DD-PBE0 on HSE06 geometries predicts that a nearest-neighbor Cr_i–B_Si pair in Si (charge 0, spin 5/2, about C3v symmetry, nucleus: Si with 4 Si at 2.36 to 2.41 Å and 1 Cr at 2.79 Å, 2.79 Å from the atom with the most spin, mean of 3 alike) has a Voronoi spin population of the atom of 0.063 electrons.